DFT results

rutile TiO2 with 2 Y for Ti and 2 Cl for O in 8 formula units (lowest arrangement found, stress-free, space group Imma, the ideal rutile cell's axes a ≤ b, single domain at 0 K and fixed strain) was studied in GGA-PBEsol (remark: the same calculation in r2SCAN+rVV10 missed its lab check; undoped rutile TiO2 comes out much too soft), where its mean static permittivity equals 64.6, its static permittivity along a equals 76.0, its static permittivity along b equals 76.0 and its static permittivity along c equals 41.9.

polar orthorhombic (Pca21) HfO2 with La on 3.12% of the cation sites and Nb on 3.12% of the cation sites (stress-free, one quasi-random Hf30LaNbO64 cell) was studied in r2SCAN+rVV10, where its mean Bader charge of La equals 2.15 e, its mean Bader charge of Hf equals 2.73 e, its mean Bader charge of Nb equals 2.88 e and its mean Bader charge of O equals -1.36 e.

Intact adsorbed ZnCl2 on (101) face of alpha-cristobalite SiO2 carrying 4.9 hydroxyls per square nanometre as single silanols (coverage 0.61 per nm²) was studied in r2SCAN on r2SCAN+rVV10 geometries, where its shift of the vacuum level by the adsorbate (relative to the adsorbate-free surface) equals 0.59 eV.

Within CCSD(T)//ωB97X-D3(BJ), the gas-phase ion-pair formation e⁻ + HNEtMe → NEtMe⁺ (rearranged) + H⁻ + e⁻ (parent molecule: ethylmethylamine) (remark: not checked against measurements) is found to have a thermochemical threshold energy at 0 K of 8.45 eV.

The 12 O atoms (those within 4 Å of the defect) at interstitial H (charge -1; as H on metal; nearest metals Ga at 1.6 Å, Zn at 1.8 Å, Ga at 2.9 Å, Ga at 3.2 Å and Zn at 3.2 Å) in Ga-Zn-O in the amorphous phase (Ga:Zn at. ratio 2:1) was studied in r2SCAN meta-GGA (remark: not checked against measurements; a learned potential made the glass; usually not the lowest form at this charge; includes a lasting rearrangement of the glass; without the cell's charged background, about 0.2 eV higher per unit of positive charge), where its mean initial-state O 1s binding-energy shift (relative to the same atoms without the defect) equals -0.01 eV.

Within B2GP-PLYP-D3(BJ)//ωB97X-D3(BJ), dissociative ionization of gas-phase WO2H2 by electron impact to give W(O)H2⁺ + O + 2e⁻ (remark: not checked against measurements) is found to have a thermochemical threshold energy at 0 K of 15.93 eV.

Within HSE06 + Boltzmann transport with a constant mean free path, BaPd4B [Pnma] (r2SCAN structure, axes b < a < c) (remark: the same calculation in r2SCAN missed its lab check; the mean Hall coefficient's sign depends on the scattering that is assumed; so anisotropic that a polycrystal's value can lie far from the mean) is found to have an ordinary weak-field Hall coefficient at 295 K (negative if electron-like) (field along a) of 12.9 ×10⁻¹⁰ m³/C, an ordinary weak-field Hall coefficient at 295 K (negative if electron-like) (field along b) of -2.12 ×10⁻¹⁰ m³/C, an ordinary weak-field Hall coefficient at 295 K (negative if electron-like) (field along c) of -8.27 ×10⁻¹⁰ m³/C and an ordinary weak-field Hall coefficient at 295 K (negative if electron-like) (averaged over directions) of 0.835 ×10⁻¹⁰ m³/C.

Within r2SCAN meta-GGA, the 108 O atoms in In-Ga-O in the amorphous phase (In:Ga at. ratio 1:5) (defect-free, quenched sample 1) (remark: not checked against measurements; a learned potential made the glass) is found to have a mean initial-state O 1s binding-energy shift (of the 50 bonded to 3 Ga, relative to the mean of all) of 0.03 eV, a mean initial-state O 1s binding-energy shift (of the 4 bonded to 4 Ga, relative to the mean of all) of 0.22 eV, a mean initial-state O 1s binding-energy shift (of the 4 bonded to 2 In and 1 Ga, relative to the mean of all) of -0.29 eV, a mean initial-state O 1s binding-energy shift (of the 7 bonded to 2 In and 2 Ga, relative to the mean of all) of 0.06 eV, a mean initial-state O 1s binding-energy shift (of the 36 bonded to 1 In and 2 Ga, relative to the mean of all) of -0.06 eV and a mean initial-state O 1s binding-energy shift (of the 5 bonded to 1 In and 3 Ga, relative to the mean of all) of 0.25 eV.

wurtzite Al0.75Sc0.25N with B on 8.33% of the cation sites ((0001) film at +3% biaxial strain, one quasi-random Al32Sc12B4N48 cell, lowest unconstrained path found for polarization reversal in 48 formula units) was studied in r2SCAN meta-GGA (remark: not checked against measurements), where its switching barrier equals 44.4 meV per formula unit.

Within r2SCAN meta-GGA, an O atom (bonded to 3 In and 1 Zn; 2.64 Å from the defect) at an O vacancy holding one H (charge +1; as H on metal; the missing O was bonded to 4 In and 1 Zn; nearest metals Zn at 1.9 Å, In at 2.4 Å, In at 2.6 Å, In at 2.8 Å and In at 2.8 Å) in In-Zn-O in the amorphous phase (In:Zn at. ratio 5:1) (remark: not checked against measurements; a learned potential made the glass; without the cell's charged background, about 0.2 eV higher per unit of positive charge; with the core hole its sign may differ) is found to have an initial-state O 1s binding-energy shift (relative to its element's mean in the defect-free film) of 0.68 eV and an initial-state O 1s binding-energy shift (relative to the same atom without the defect) of 0.32 eV.

(Mg, Zr) co-doped layered hexagonal GaN with 16.7% Mg and 16.7% Zr on the cation sites, layers held flat (stress-free, one quasi-random Ga32Mg8Zr8N48 cell) was studied in GGA-PBEsol (remark: the same calculation in HSE06 missed its lab check), where its calculated band gap (counting any defect levels) equals 1.4 eV.

an adatom of Ti on the Se face on free-standing monolayer WSSe (Janus 2H) was studied in rev-vdW-DF2, where its most stable charge with Fermi level in mid gap equals 0.00 e.

The hydrogen–titanium complex (H_i–Ti_Hf) in monoclinic hafnium oxide (charge 0, spin 1/2, about C1 symmetry, nucleus: Hf with 7 O at 2.06 to 2.25 Å, 3.32 Å from the atom with the most spin) was studied in PBEsol on HSE06 geometries (remark: hardly checked against measurements for such a metal; the isotropic part lacks core polarization), where its isotropic ¹⁷⁷Hf hyperfine coupling a equals 13.2 MHz and its axial ¹⁷⁷Hf hyperfine coupling b (A∥ = a + 2b) equals -0.23 MHz.

Within HSE06 + Boltzmann transport with a constant relaxation time, CaSn3 [Pm-3m] (r2SCAN structure) (remark: the same calculation in r2SCAN missed its lab check on Hall coefficients for a constant mean free path; the lattice has imaginary phonons at 295 K in one or more functionals) is found to have an ordinary weak-field Hall coefficient at 295 K (negative if electron-like) of 4.53 ×10⁻¹⁰ m³/C.

Within ωB97M-V//ωB97X-D3(BJ), gaseous SiFCl2Br (name: bromodichlorofluorosilane) (remark: not checked against measurements) is found to have an adiabatic electron affinity of 0.79 eV and an anion vertical detachment energy of 2.80 eV.

Within detailed balance with unit sticking on r2SCAN+rVV10//rev-vdW-DF2, SiCl3CH3 on Si-terminated tetragonal MoSi2(112) (remark: the same calculation in rev-vdW-DF2 missed its lab check on binding energies) is found to have a log10 of the desorption rate constant in s⁻¹ (200 °C) of 11.8, a log10 of the desorption rate constant in s⁻¹ (300 °C) of 12.5 and a log10 of the desorption rate constant in s⁻¹ (400 °C) of 12.9.

polar orthorhombic ZrO2 (space group 29) with cation-site Sc at 12.5% and compensating O vacancies on 3.12% of the O sublattice (stress-free, one quasi-random Zr28Sc4O62 cell) was studied in HSE06 hybrid DFT (remark: not checked against measurements; the polar phase is strongly distorted), where its calculated band gap (counting any defect levels) equals 5.2 eV.

An O atom (bonded to 4 Zn; 3.20 Å from the defect) at interstitial H (charge +1; as a hydroxyl; nearest metals Zn at 2.3 Å, In at 2.7 Å, Zn at 2.7 Å, Zn at 2.8 Å and In at 2.8 Å) in In-Zn-O in the amorphous phase (In:Zn at. ratio 1:3) was studied in r2SCAN meta-GGA (remark: not checked against measurements; a learned potential made the glass; without the cell's charged background, about 0.2 eV higher per unit of positive charge; with the core hole its sign may differ), where its initial-state O 1s binding-energy shift (relative to its element's mean in the defect-free film) equals -0.09 eV and its initial-state O 1s binding-energy shift (relative to the same atom without the defect) equals -0.09 eV.

gaseous InMe(OMe)2⁺ (doublet, cation of: dimethoxo(methyl)indium) was studied in ωB97X-D3(BJ), where its lowest Hirshfeld spin population on one methoxo ligand equals 0.00 and its highest Hirshfeld spin population on one methoxo ligand equals 0.98.

Within RPBE//r2SCAN+rVV10, the reaction EtI → C2H4I* + H* (by C-H scission; EtI = iodoethane) on pristine Cu(111) (0.88 nm² cell) (remark: not checked against measurements) is found to have a reaction energy (from the separated reactants to the adsorbed products, with the surface annealed) of 1.22 eV.

An O atom (bonded to 1 In, 1 Ga and 2 Zn at 1.84 to 2.64 Å) in amorphous mixed oxide of indium, gallium and zinc in the atomic proportions 2:1:1 (defect-free, quenched sample 4) was studied in r2SCAN with semicore states (remark: such values missed their lab check; a learned potential made the glass), where its quadrupole coupling C_Q of ¹⁷O equals -4.24 MHz.

Within r2SCAN meta-GGA, Mo substituting for Si at the coincidence interface of tetragonal MoSi2(110) with Ru(0001) (substituting on the most compressed Si site, one antisite atom per 1.24 nm², matched at 7:19 surface cells, rotated by 4.2°, Ru strained by 1.6% and 1.3%) (remark: not checked against measurements; an idealized interface, with no sites tried inside the Ru) is found to have a segregation energy from a substitutional site in bulk MoSi2 (negative if bound) of -2.25 eV.

the reaction AlH(CH3)* → AlH* + CH3* on Al/Ir-terminated IrAl(110) was studied in harmonic transition-state theory on optB88-vdW//rev-vdW-DF2 (remark: the same calculation in rev-vdW-DF2 missed its lab check on barriers; the barrier may be far too high, as the path may not begin at the reactant's lowest pose; an earlier saddle may be higher), where its log10 of the backward rate constant in s⁻¹ (300 °C, per site at unit coverages) equals 6.3.

An O atom (bonded to 1 In, 1 Ga and 1 Zn; 3.23 Å from the defect) at interstitial H (charge -1; as H on metal; nearest metals In at 1.8 Å, Zn at 1.9 Å, Zn at 2.1 Å, Zn at 2.3 Å and In at 3.2 Å) in amorphous InGaZnO4 (cooled at 3 K/ps) was studied in r2SCAN meta-GGA (remark: not checked against measurements; a learned potential made the glass; usually not the lowest form at this charge; includes a lasting rearrangement of the glass; without the cell's charged background, about 0.2 eV higher per unit of positive charge; with the core hole its sign may differ), where its initial-state O 1s binding-energy shift (relative to its element's mean in the defect-free film) equals -0.51 eV and its initial-state O 1s binding-energy shift (relative to the same atom without the defect) equals 0.02 eV.